Relaxed structures from a DFT study of CH3O adsorbed on Ru(0001) precovered with 5.9 CO per nm²

They can include metastable forms and reference structures, such as a clean host or a free molecule. Learned potentials proposed many of the starting structures, and made any amorphous part.

A slab (C7H3O7Ru64), relaxed in rev-vdW-DF2 with the first 32 atoms held:
81
Lattice="10.8425 0 0 -5.4212 9.3898 0 0 0 22.5" pbc="T T F"
Ru 0 1.565 6
Ru 2.711 1.565 6
Ru 5.421 1.565 6
Ru 8.132 1.565 6
Ru -1.355 3.912 6
Ru 1.355 3.912 6
Ru 4.066 3.912 6
Ru 6.777 3.912 6
Ru -2.711 6.26 6
Ru 0 6.26 6
Ru 2.711 6.26 6
Ru 5.421 6.26 6
Ru -4.066 8.607 6
Ru -1.355 8.607 6
Ru 1.355 8.607 6
Ru 4.066 8.607 6
Ru 1.355 0.783 8.138
Ru 4.066 0.783 8.138
Ru 6.777 0.783 8.138
Ru 9.487 0.783 8.138
Ru 0 3.13 8.138
Ru 2.711 3.13 8.138
Ru 5.421 3.13 8.138
Ru 8.132 3.13 8.138
Ru -1.355 5.477 8.138
Ru 1.355 5.477 8.138
Ru 4.066 5.477 8.138
Ru 6.777 5.477 8.138
Ru -2.711 7.825 8.138
Ru 0 7.825 8.138
Ru 2.711 7.825 8.138
Ru 5.421 7.825 8.138
Ru 8.151 1.549 10.244
Ru 2.709 1.56 10.25
Ru 2.715 6.243 10.242
Ru 1.355 8.601 10.243
Ru 0.003 1.559 10.281
Ru 5.419 1.571 10.265
Ru -1.356 3.902 10.265
Ru 1.351 3.911 10.254
Ru 4.089 3.916 10.262
Ru 6.778 3.909 10.274
Ru -2.714 6.252 10.254
Ru 0.009 6.262 10.27
Ru 5.425 6.262 10.274
Ru -4.08 8.594 10.276
Ru -1.337 8.594 10.262
Ru 4.075 8.615 10.251
Ru 4.026 0.753 12.324
Ru 8.095 3.111 12.306
Ru 5.44 3.167 12.32
Ru 4.101 5.479 12.315
Ru 0.032 7.822 12.312
Ru 5.378 7.789 12.314
Ru 1.384 0.756 12.411
Ru 6.763 0.798 12.422
Ru 9.46 0.765 12.375
Ru -0.01 3.148 12.434
Ru 2.754 3.171 12.417
Ru 6.735 5.448 12.372
Ru -1.338 5.459 12.447
Ru 1.334 5.47 12.351
Ru 2.711 7.8 12.435
Ru -2.71 7.869 12.394
C -0.012 1.604 13.812
C -2.652 6.216 13.814
O 2.753 0.01 13.892
C -0.137 4.723 13.945
C 6.492 0.981 14.287
C 2.972 3.36 14.285
C 2.781 7.631 14.32
O -0.08 1.442 14.993
O -2.883 6.253 14.984
O 0.071 4.77 15.106
C -2.662 9.341 15.335
O 6.316 1.069 15.429
O 3.085 3.466 15.433
O 2.812 7.538 15.473
H 2.728 0.974 15.729
H -3.543 8.777 15.666
H -1.743 8.829 15.655

A slab (C7H3O7Ru64), relaxed in rev-vdW-DF2 with the first 32 atoms held:
81
Lattice="10.8425 0 0 -5.4212 9.3898 0 0 0 22.5" pbc="T T F"
Ru 0 1.565 6
Ru 2.711 1.565 6
Ru 5.421 1.565 6
Ru 8.132 1.565 6
Ru -1.355 3.912 6
Ru 1.355 3.912 6
Ru 4.066 3.912 6
Ru 6.777 3.912 6
Ru -2.711 6.26 6
Ru 0 6.26 6
Ru 2.711 6.26 6
Ru 5.421 6.26 6
Ru -4.066 8.607 6
Ru -1.355 8.607 6
Ru 1.355 8.607 6
Ru 4.066 8.607 6
Ru 1.355 0.783 8.138
Ru 4.066 0.783 8.138
Ru 6.777 0.783 8.138
Ru 9.487 0.783 8.138
Ru 0 3.13 8.138
Ru 2.711 3.13 8.138
Ru 5.421 3.13 8.138
Ru 8.132 3.13 8.138
Ru -1.355 5.477 8.138
Ru 1.355 5.477 8.138
Ru 4.066 5.477 8.138
Ru 6.777 5.477 8.138
Ru -2.711 7.825 8.138
Ru 0 7.825 8.138
Ru 2.711 7.825 8.138
Ru 5.421 7.825 8.138
Ru -1.353 8.61 10.247
Ru 1.369 8.605 10.248
Ru 0.005 1.561 10.256
Ru 2.704 1.576 10.282
Ru 5.426 1.562 10.253
Ru 8.15 1.575 10.279
Ru -1.368 3.914 10.261
Ru 1.382 3.916 10.258
Ru 4.082 3.896 10.26
Ru 6.774 3.896 10.258
Ru 0.006 6.244 10.257
Ru -2.695 6.27 10.264
Ru 2.708 6.271 10.268
Ru 5.425 6.251 10.268
Ru -4.042 8.597 10.269
Ru 4.051 8.594 10.271
Ru 1.319 0.76 12.343
Ru 9.526 0.759 12.344
Ru 5.429 3.141 12.322
Ru 2.709 3.151 12.325
Ru 8.137 3.155 12.324
Ru -1.354 5.474 12.312
Ru 1.355 5.479 12.312
Ru -2.681 7.814 12.32
Ru 2.682 7.81 12.324
Ru 5.426 7.875 12.32
Ru 4.041 0.809 12.417
Ru 6.81 0.81 12.42
Ru 0.007 3.168 12.448
Ru 4.04 5.474 12.433
Ru 6.808 5.475 12.433
Ru 0.002 7.791 12.439
O 5.42 9.35 13.881
C 3.674 0.989 14.268
C 7.12 0.963 14.282
C -0.022 3.303 14.326
C 3.812 5.596 14.307
C 6.994 5.593 14.311
C -0.027 7.559 14.316
C 5.423 9.212 15.317
O 7.305 1.04 15.425
O 3.464 1.075 15.406
O -0.041 3.377 15.484
O 3.684 5.69 15.456
O 7.099 5.687 15.462
O -0.046 7.435 15.467
H -4.521 8.653 15.617
H 4.519 8.665 15.622
H 0.01 0.821 15.773

A slab (C7H3O7Ru64), relaxed in rev-vdW-DF2 with the first 32 atoms held:
81
Lattice="10.8425 0 0 -5.4212 9.3898 0 0 0 22.5" pbc="T T F"
Ru 0 1.565 6
Ru 2.711 1.565 6
Ru 5.421 1.565 6
Ru 8.132 1.565 6
Ru -1.355 3.912 6
Ru 1.355 3.912 6
Ru 4.066 3.912 6
Ru 6.777 3.912 6
Ru -2.711 6.26 6
Ru 0 6.26 6
Ru 2.711 6.26 6
Ru 5.421 6.26 6
Ru -4.066 8.607 6
Ru -1.355 8.607 6
Ru 1.355 8.607 6
Ru 4.066 8.607 6
Ru 1.355 0.783 8.138
Ru 4.066 0.783 8.138
Ru 6.777 0.783 8.138
Ru 9.487 0.783 8.138
Ru 0 3.13 8.138
Ru 2.711 3.13 8.138
Ru 5.421 3.13 8.138
Ru 8.132 3.13 8.138
Ru -1.355 5.477 8.138
Ru 1.355 5.477 8.138
Ru 4.066 5.477 8.138
Ru 6.777 5.477 8.138
Ru -2.711 7.825 8.138
Ru 0 7.825 8.138
Ru 2.711 7.825 8.138
Ru 5.421 7.825 8.138
Ru 1.359 3.909 10.248
Ru 2.728 6.26 10.245
Ru 1.366 8.594 10.249
Ru 0.01 1.549 10.277
Ru 2.71 1.566 10.254
Ru 5.419 1.574 10.263
Ru 8.151 1.563 10.251
Ru -1.357 3.918 10.251
Ru 4.079 3.915 10.269
Ru 6.788 3.901 10.286
Ru -2.707 6.253 10.287
Ru -0.007 6.258 10.256
Ru 5.435 6.257 10.266
Ru -4.063 8.599 10.258
Ru -1.335 8.598 10.27
Ru 4.054 8.619 10.263
Ru 1.392 0.754 12.338
Ru 4.031 0.752 12.325
Ru 9.467 0.771 12.323
Ru 8.123 3.114 12.315
Ru 5.446 3.161 12.323
Ru 4.089 5.478 12.314
Ru 0.04 7.827 12.306
Ru 2.703 7.835 12.31
Ru 6.783 0.783 12.44
Ru -0.03 3.115 12.419
Ru 2.745 3.159 12.419
Ru 6.741 5.445 12.386
Ru -1.34 5.464 12.379
Ru 1.344 5.511 12.431
Ru 5.368 7.822 12.437
Ru -2.704 7.868 12.418
C -2.669 6.246 13.774
O 2.734 0.028 13.893
C 6.653 0.789 14.325
C -0.178 2.884 14.294
C 3.08 3.283 14.271
C 1.203 5.856 14.289
C 5.118 7.857 14.308
O -2.733 6.189 14.968
C -2.59 9.337 15.332
O -0.245 2.743 15.441
O 3.269 3.366 15.414
O 1.113 6.051 15.428
O 6.553 0.783 15.48
O 4.979 7.872 15.459
H -1.615 8.901 15.594
H 2.743 0.958 15.749
H -3.395 8.694 15.709

A slab (C7H3O7Ru64), relaxed in rev-vdW-DF2 with the first 32 atoms held:
81
Lattice="10.8425 0 0 -5.4212 9.3898 0 0 0 22.5" pbc="T T F"
Ru 0 1.565 6
Ru 2.711 1.565 6
Ru 5.421 1.565 6
Ru 8.132 1.565 6
Ru -1.355 3.912 6
Ru 1.355 3.912 6
Ru 4.066 3.912 6
Ru 6.777 3.912 6
Ru -2.711 6.26 6
Ru 0 6.26 6
Ru 2.711 6.26 6
Ru 5.421 6.26 6
Ru -4.066 8.607 6
Ru -1.355 8.607 6
Ru 1.355 8.607 6
Ru 4.066 8.607 6
Ru 1.355 0.783 8.138
Ru 4.066 0.783 8.138
Ru 6.777 0.783 8.138
Ru 9.487 0.783 8.138
Ru 0 3.13 8.138
Ru 2.711 3.13 8.138
Ru 5.421 3.13 8.138
Ru 8.132 3.13 8.138
Ru -1.355 5.477 8.138
Ru 1.355 5.477 8.138
Ru 4.066 5.477 8.138
Ru 6.777 5.477 8.138
Ru -2.711 7.825 8.138
Ru 0 7.825 8.138
Ru 2.711 7.825 8.138
Ru 5.421 7.825 8.138
Ru 5.413 1.571 10.25
Ru 0.009 1.547 10.267
Ru 2.708 1.55 10.258
Ru 8.153 1.564 10.266
Ru -1.344 3.917 10.256
Ru 1.359 3.914 10.254
Ru 4.073 3.924 10.268
Ru 6.772 3.895 10.272
Ru -2.713 6.263 10.251
Ru -0.008 6.258 10.282
Ru 2.729 6.257 10.252
Ru 5.429 6.256 10.272
Ru -4.059 8.608 10.258
Ru -1.331 8.611 10.264
Ru 1.361 8.59 10.257
Ru 4.057 8.614 10.263
Ru 1.358 0.779 12.323
Ru 4.083 0.786 12.312
Ru 9.49 0.766 12.322
Ru 5.404 3.128 12.311
Ru 8.13 3.174 12.33
Ru 6.797 5.432 12.334
Ru -1.398 5.47 12.336
Ru 4.076 5.469 12.325
Ru 0.008 7.845 12.323
Ru 2.712 7.833 12.312
Ru 6.777 0.779 12.44
Ru 0.004 3.088 12.426
Ru 2.742 3.119 12.44
Ru 1.368 5.511 12.431
Ru 5.392 7.837 12.429
Ru -2.673 7.873 12.436
O 8.062 4.685 13.882
C 6.798 0.846 14.328
C -0.115 2.792 14.286
C 3.065 3.036 14.303
C 1.217 5.777 14.299
C 5.22 7.784 14.312
C -2.414 8.025 14.298
C 7.871 4.645 15.313
O -0.179 2.62 15.432
O 3.253 2.998 15.446
O 1.114 5.917 15.445
O -2.267 8.115 15.446
O 6.816 0.907 15.485
H 7.026 3.977 15.539
O 5.133 7.736 15.467
H -3.187 5.66 15.674
H -2.056 4.265 15.786
